Computed values

We ran DFT (PBEsol) on the band of the bend of OH bonded to Si (the higher in wavenumber of 2 such; one mode per cell) at the reacting site before the step O-H* + O-SiH3* → (O)2SiH2* + H2 (earlier: SiH3(NiPr2) binds at O-H and loses NiPr2 as HNiPr2) on a-SiO2 terminated by OH at an areal density of 4.1 nm⁻² (simulation cell of 1.5 nm²) (remark: such values missed their lab check in r2SCAN+rVV10; one small patch, and a learned potential made the glass) and found that its harmonic wavenumber is 1131 cm-1.

When a Ge atom (in GeH3; bonded to 3 H, and to Si and Ti of the surface) of reacted GeH4 (split into GeH3 (on Si and Ti) and H (on Si and Ti)) on bare, unpassivated (001) surface of the C54 polymorph of TiSi2 (surface concentration Γ = 0.64 nm⁻²) is calculated with RPBE ΔSCF on r2SCAN+rVV10 geometries (remark: its lab check passed, but had no case like this; the thin slab distorts; the surface is metastable, as it has a lower form; a 3p hole stands in for the 3d one; other products may be lower), the core-level Ge 3d5/2 binding energy (from the Fermi level, calibrated to one measured line) is 29.82 eV.

When gaseous TaCl4(OMe)⁻ (doublet, anion of: tetrachloro(methoxo)tantalum) is calculated with ωB97X-D3(BJ), the highest Hirshfeld spin population on one Cl atom is 0.06 and the Hirshfeld spin population on the methoxo ligand is 0.00.

When the reaction Si2H6* → 2 SiH3* on Si-terminated MnP-type RhSi(011) (axes b < a < c) is calculated with optB88-vdW//rev-vdW-DF2 (remark: the same calculation in rev-vdW-DF2 missed its lab check; the barrier may be far too high, as the path may not begin at the reactant's lowest pose; only an estimate, as no saddle converged), the activation barrier from the adsorbed reactant is 0.73 eV and the energy of the transition state relative to the gas-phase reactant is -0.02 eV.

We ran DD-PBE0 on HSE06 geometries on Mn_i in diamond cubic Si (charge +2, spin 5/2, about Td symmetry, nucleus: Mn with 10 Si at 2.48 to 2.77 Å, part of the defect and with the most spin) and found that its net spin on the atom (in its Voronoi cell) is 3.812 electrons.

When Sr_Al in α-Al2O3 (1E20 defects/cm3 of charge -1, Sr relaxes away from the ideal site, phonon scattering by carriers not included) is calculated with PBEsol (partly with r2SCAN force constants) + T-matrix and Boltzmann transport (remark: the same calculation in r2SCAN missed its lab check on dopants that give free carriers; the defect's scattering is probably a little low), the lattice thermal conductivity at 300 K (perpendicular to c) is 26.0 W/(m K) and the lattice thermal conductivity at 300 K (along c) is 25.9 W/(m K).

We ran scalar-relativistic Hartree-Fock on the isolated neutral S–Ta diatomic system (lowest-energy spin-unrestricted solution found) (remark: unlike r2SCAN's) and found that its net number of unpaired spins (1 Å apart) is 5, its net number of unpaired spins (1.1 Å apart) is 5, its net number of unpaired spins (1.2 Å apart) is 5, its net number of unpaired spins (1.3 Å apart) is 3, its net number of unpaired spins (1.8 Å apart) is 3 and its net number of unpaired spins (2 Å apart) is 3.

We ran transition-state theory on PBEsol on an adsorbed Co monomer on two Co monolayers grown pseudomorphically on Cu(100) (remark: not checked against measurements; the added element's arrangement is assumed; the prefactor is assumed, and may be tenfold off) and found that its rate per path of exchange with a surface atom (25 °C) is 0.099 s⁻¹, its rate per path of exchange with a surface atom (100 °C) is 53 s⁻¹, its rate per path of exchange with a surface atom (250 °C) is 68000 s⁻¹ and its rate per path of exchange with a surface atom (400 °C) is 3.6e+06 s⁻¹.

We ran optB88-vdW//rev-vdW-DF2 on the reaction AlH(iPr-amd)* → Al(iPr-amd)* + H* on Al/Ni-terminated NiAl(110) (iPr-amd: N,N'-diisopropylacetamidinate) (remark: this method puts whole depositions too far uphill) and found that its reaction energy (each species adsorbed separately) is -0.05 eV.

We ran DFT (LDA) on polar orthorhombic (Pca21) Hf0.5Zr0.5O2 with Mn on 6.25% of the cation sites and compensating vacancies on 3.12% of the O sites (0 GPa, Hf15Zr15Mn2O62 quasirandom supercell, single configuration) (remark: not checked against measurements) and found that its lattice constant a is 5.184 Å, its lattice constant b is 4.989 Å and its lattice constant c is 5.039 Å.

When sulfur outdiffusion at the rhodium (111) surface (θ_S = 1.8 nm⁻², IS: lowest subsurface minimum at depth ≤ 2.15 Å, FS: lowest on-surface minimum) is calculated with BEEF-vdW on rescaled rev-vdW-DF2 geometries (remark: not checked against measurements; a host atom moved far off its site; the saddle leads to a state with a displaced host atom), the overall barrier (without zero-point energy) is 0.19 eV.

When the gas-phase dissociation CH2OMe⁺ → OCH3 + CH2⁺ (parent molecule: methoxymethyl radical) is calculated with ωB97M-V//ωB97X-D3(BJ) (remark: not checked against measurements), the dissociation energy at 0 K is 7.49 eV.

When the reaction Mo(CH2CHCHCH2)3(g) + 3 chd(g) → Mo(s) + 3 cyclo[CH2CH2CH2CH2CHCH](g) + 3 CH2CHCCH(g) (chd: 1,3-cyclohexadiene) is calculated with RPBE//rev-vdW-DF2 (remark: this method missed its lab check, putting depositions too far uphill), the electronic reaction energy is 1.76 eV, the reaction free energy with each gas at 1 bar (200 °C) is -0.43 eV, the reaction free energy with each gas at 1 bar (300 °C) is -0.86 eV and the reaction free energy with each gas at 1 bar (400 °C) is -1.29 eV.

When the reaction C6H6N* + H* → aniline at a full inhibitor layer of aniline (bound by aniline + OH* → C6H6N* + H2O; 4.3 per nm²) on a-InGaZnO4 with an OH site density of 6.9 sites/nm² (supercell area of 1.16 nm²) is calculated with r2SCAN+rVV10 (remark: this method missed its lab check on layers' densities and losses; one patch of a glass that a learned potential made; the slab has a lower form), the activation barrier is 1.51 eV, the reaction energy (to the adsorbed products) is 0.47 eV, the reaction energy (to the separated products) is 1.36 eV and the desorption energy of the gaseous product is 0.89 eV.

When dissociative ionization of gaseous BH3(PH3) to BH3⁺ + PH3 + 2e⁻ by electron impact is calculated with ωB97M-V//ωB97X-D3(BJ) (remark: not checked against measurements), the thermochemical threshold energy at 0 K is 12.77 eV.

We ran r2SCAN with HSE06 band edges on La_Si in zircon (ZrSiO4) (remark: less sure for a partly filled d or f shell; an unsure finite-size correction; the host's gap may be too narrow; this method missed its lab check) and found that its transition level above valence band (+3/+1) is 0.80 eV and its transition level below conduction band (+3/+1) is 5.64 eV.